We ran RPBE on an aluminum atom occupying an indium lattice site in hexagonal InAu2Bi intermetallic (space group P-6m2) (1/8 substitution) (remark: doubtful) and found that its DOS within ~0.4 eV of EF is 0.350 states/eV per atom. We ran DFT-PBE on a neutral tungsten antisite on the titanium site in hexagonal CN2TiW2 (space group P-6m2) (simulation box of 24 atoms) and found that its DOS within ~0.4 eV of EF is 0.152 states/eV per atom. We ran DFT (r2SCAN) on a tin atom occupying a germanium lattice site (site 2 of 3) in orthorhombic ordered WGe0.75Si1.25 (space group Amm2) (1/6 substitution) and found that its DOS within ~0.4 eV of EF is 0.153 states/eV per atom. We ran DFT-PBEsol on a titanium atom occupying a tantalum lattice site in D022 tantalum trialuminide (1/9 substitution) and found that its DOS within ~0.4 eV of EF is 0.212 states/eV per atom.